DFT results

AsPa in Fm3̄m | r2SCAN meta-GGA | DOS at EF with SOC 0.93 per eV per atom
InTaS2 in P-6m2 | r2SCAN meta-GGA | DOS at EF with SOC 0.33 per eV per atom
InSeTe₂ in P2₁/m | r2SCAN+rVV10 | DOS at EF with SOC 0.19 per eV per atom
TaMnP in Pnma | r2SCAN meta-GGA | DOS at EF with SOC 0.48 per eV per atom | atomisation energy per atom including spin-orbit effects 5.49 eV atom⁻¹
Sr3AgPtO6 in R-3c | r2SCAN meta-GGA | DOS at EF with SOC 0.44 per eV per atom
Hg₂Te₃Zn in Cc | r2SCAN+rVV10 | DOS at EF with SOC 0.006 per eV per atom
AgCuHgSnS4 in I-4 | r2SCAN meta-GGA | DOS at EF with SOC 0.002 per eV per atom
Pt₂Sn₃ in P6₃/mmc | r2SCAN meta-GGA | DOS at EF with SOC 0.30 per eV per atom
Ba₄Bi₃O₁₀ in I4/mmm | r2SCAN meta-GGA | DOS at EF with SOC 0.15 per eV per atom
Ba2BiO4 in I4/mmm | r2SCAN meta-GGA | DOS at EF with SOC 0.11 per eV per atom
IrMoO₆ in P2₁/c | r2SCAN meta-GGA | DOS at EF with SOC 0.21 per eV per atom
ε-HfH2 in I4/mmm | r2SCAN meta-GGA | DOS at EF with SOC 0.14 per eV per atom | atomisation energy per atom including spin-orbit effects 4.10 eV atom⁻¹
I₄LiTe in Cccm | r2SCAN+rVV10 | DOS at EF with SOC 0.15 per eV per atom
SSb₄Sc₅ in I4/mmm | r2SCAN meta-GGA | DOS at EF with SOC 0.27 per eV per atom
Ir₂Sr in Fd3̄m | r2SCAN meta-GGA | DOS at EF with SOC 0.91 per eV per atom
STa₂ in Pbcm | r2SCAN meta-GGA | DOS at EF with SOC 0.35 per eV per atom | atomisation energy per atom including spin-orbit effects 6.70 eV atom⁻¹